Computed values

At the r²SCAN level, manganese aluminum germanide (Mn4AlGe) in Pmc21 shows a maximum sphere-projected spin moment of 3.63 μ_B, an average spin splitting within 1 eV below the valence band maximum of 0.055 eV, an avg. spin splitting (CBM to CBM + 1 eV) of 0.052 eV and a maximum current spin polarization of 37 %.
According to r2SCAN+rVV10, cesium barium neptunium selenide (Cs3Ba2NpSe6) in C2/m has a maximum sphere-projected spin moment of 2.67 μ_B.
According to r2SCAN+rVV10, HgPu2Br6 in C2/m has a maximum sphere-projected spin moment of 4.81 μ_B.
According to r2SCAN+rVV10, cesium scandium protactinium selenide (Cs3Sc2PaSe6) in C2/m has a maximum sphere-projected spin moment of 1.07 μ_B.